Simulation summary

Compound	System	Functional	Minimum center–ligand bond length r(Zn–C) [angstrom]	Longest Zn(center)–C(ligand) distance [angstrom]	Allyl-Zn-allyl angle [degrees]
gaseous Zn(allyl)2⁻	doublet, anion of: bis(allyl)zinc	ωB97X-D3(BJ)	2.078	3.727	101